scandium indium sulfide (ScIn3S6) in I41/amd, #141 was studied in r²SCAN, where its clamped-ion permittivity ε_∞ computed with the r2SCAN functional equals 6.43.
magnesium indium tin nitride (MgIn2SnN4) in I-42m, #121 was studied in a photodiode's simulation (drift-diffusion, with HSE06's gap and carriers and r2SCAN's spectrum), where its photodiode 3 dB bandwidth equals 47.14 GHz, its product of 3 dB bandwidth and QE equals 39.93 GHz and its saturation photocurrent density equals 14715.4 A/cm².
Within r²SCAN, BeSiSbP in Cc, #9 is found to have an a-axis lattice thermal conductivity at 300 K (r2SCAN, phonon BTE) of 48.20 W/m-K, a lattice thermal cond. κ_latt ∥ b (T = 300 K, r2SCAN, Boltzmann eq.) of 45.62 W/m-K, a κ_ph ∥ c (300 K, BTE, r2SCAN) of 50.42 W/m-K, a phonon mean free path at 50% cumulative lattice thermal conductivity at 300 K (BTE, r2SCAN) of 543.6 nm, a Tr(κ_L)/3 of the isotopically pure material at 300 K (BTE, r2SCAN functional) of 49.27 W/m-K and a four-phonon scattering fraction for heat-carrying modes at 300 K from the Boltzmann transport equation with r2SCAN of 5.0 %.
an intermetallic Zr6Ru7Al16(100) slab in Fm-3m, #225 was studied in r²SCAN, where its surface energy γ equals 2.04 J/m^2.